Calculated properties

1. At2Br, I replacing Br (I_Br) in a sheet, substituted fraction x = 1/12: optB88-vdW (remark: doubtful) electron affinity χ 5.32 eV
2. NbNiAs(001) in Pnma, film thickness 10.8 Å: r2SCAN+rVV10 surface energy per unit area 2.14 J m-2
3. Co2Ni(110) in I4/mmm, film thickness 8.6 Å: r2SCAN magnetic moment 1.50 μ_B/atom
4. SnWMoSe5S in Cm: rev-vdW-DF2 density of electronic states g(E) within roughly 0.4 eV on either side of the Fermi level 0.334 states/eV per atom, formation energy referenced to the Cm phases of SnWMoS6 and SnWMoSe6 -10.04 meV per atom
5. Cd6HgS5Se2 in R3m, neutral Se vacancy (V_Se) (next to 1 Cd and 3 Hg), 42 atoms per supercell: HSE06 theoretical largest gap near EF 1.537 eV, theoretical E_gap (HOMO-LUMO) 1.537 eV
6. ZrCo6Si6(10-11) in P6/mmm, film thickness 3.7 Å: PBEsol mean NN distance 2.281 angstrom, slab thickness between the outermost nuclei 2.686 angstrom, smallest interatomic separation 2.238 angstrom
7. BaMnPtO6(11-20) in P312, film thickness 7.7 Å: r2SCAN theoretical bandgap 0.00 eV
8. CsNa2F3(010) in Immm, film thickness 9.1 Å: PBEsol electron affinity χ 1.00 eV
9. rock-salt AgCl in Fm-3m, Co substituting for Ag, 1 in 16: r2SCAN total spin moment per cell 2.074 Bohr magnetons, maximum spin magnetic moment on a single atom 1.971 Bohr magnetons
10. In2Ga4As5Sb in Pm: B3LYP theoretical E_gap (HOMO-LUMO) 0.143 eV
11. YMn2Ge2 in I4/mmm: rSCAN density of electronic states g(E) within roughly 0.4 eV on either side of the Fermi level 0.513 states/eV per atom, spin polarisation in the vicinity of the Fermi level -42.03 %, maximum spin magnetic moment on a single atom 3.734 Bohr magnetons; vs measured: ordered moment = 2.95 μB (for Mn)
12. BaYPd2Ga2(11-20) in P-3m1, film thickness 9.0 Å: r2SCAN+SOC density of electronic states g(E) within roughly 0.2 eV on either side of the Fermi level 0.742 states/eV per atom
13. MoCo3Ni4(100) in I4/mmm, film thickness 6.9 Å: HSE06 magnetic moment 1.16 μ_B/atom
14. Hf3Pd5 in P4/mmm: MACE-MPA-0 (machine-learned potential) lowest optical phonon frequency at Γ (imaginary shown as negative) 52.64 cm-1
15. Au7Cu2 in P-62m, neutral Cu vacancy (V_Cu), 27 atoms per supercell: PBEsol (remark: doubtful) density of electronic states g(E) within roughly 0.4 eV on either side of the Fermi level 0.328 states/eV per atom
16. wurtzite-derived BeSiN2, Pd replacing Be (Pd_Be), substituted fraction x = 1/8: r2SCAN total spin moment per cell 2 Bohr magnetons, maximum spin magnetic moment on a single atom 0.976 Bohr magnetons
17. Na2PSe3 in Cmce, N substituting for P, 1 in 4: PBEsol substitution energy E_sub 2.94 eV
18. Sc3AuAl2(110) in P4/mmm, film thickness 4.8 Å: AM05 (remark: doubtful: it includes the strain energy of another functional's geometry) surface energy per unit area 1.51 J m-2
19. Pd5Te(010) in Cmmm, film thickness 11.5 Å: PBEsol density of electronic states g(E) within roughly 0.2 eV on either side of the Fermi level 0.684 states/eV per atom
20. Ag2Al3 in R-3m, neutral interstitial Xe atom (Xe_i), 35 atoms per supercell: r2SCAN density of electronic states g(E) within roughly 0.4 eV on either side of the Fermi level 0.264 states/eV per atom
21. Mg3Cd3Se2Te4 in P3m1, In substituting for Mg (site 2 of 3), 1 in 9: HSE06 theoretical largest gap near EF 1.379 eV, theoretical E_gap (HOMO-LUMO) 0.000 eV
22. SrMg2As2 in P-3m1: BEEF-vdW theoretical direct band gap 1.557 eV
23. stannite Cu2ZnSiTe4, Sb replacing Cu (Sb_Cu), substituted fraction x = 1/8: r2SCAN substitution energy E_sub 3.35 eV
24. φ-AgIn2, Ni replacing In (Ni_In), substituted fraction x = 1/16: PBEsol density of electronic states g(E) within roughly 0.4 eV on either side of the Fermi level 0.394 states/eV per atom
25. Zr2Pt2GaBi in I-42d: LDA harmonic average of the effective mass of holes over crystal directions 0.495 m_e
26. MgLa3Zn4(10-10) in R-3m, film thickness 4.4 Å: r2SCAN (remark: doubtful) density of electronic states g(E) within roughly 0.2 eV on either side of the Fermi level 1.065 states/eV per atom
27. CaPt2 in P6_3/mmc, neutral Pt vacancy (V_Pt) (site 1 of 2), 36 atoms per supercell: r2SCAN density of electronic states g(E) within roughly 0.4 eV on either side of the Fermi level 0.484 states/eV per atom
28. Ti3WRu2(110) in P4/mmm, film thickness 4.3 Å: r2SCAN+SOC (remark: doubtful: it includes the strain energy of another functional's geometry) surface energy per unit area 2.57 J m-2
29. InAl4P5 in I-4, (100) surface, 8.8 Å film: PBEsol surface energy per unit area 1.57 J m-2
30. Na2ScCrSe4 in P2/m, Co replacing Cr (Co_Cr), substituted fraction x = 1/4: HSE06 total spin moment per cell 9 Bohr magnetons, maximum spin magnetic moment on a single atom 3.183 Bohr magnetons
31. Sr3In11 in C2/m, La substituting for Sr (12-fold site), 1 in 6: HSE06 substitution energy E_sub -0.37 eV
32. TaW4Mo in P-3m1: PET-OMAD-S (machine-learned potential) Voigt–Reuss–Hill shear modulus 104.5 GPa, modulus of elasticity (Hill average) 277.7 GPa, elastic tensor component C11 407.0 GPa, elastic tensor component C12 201.7 GPa, elastic tensor component C13 199.8 GPa, elastic tensor component C33 411.8 GPa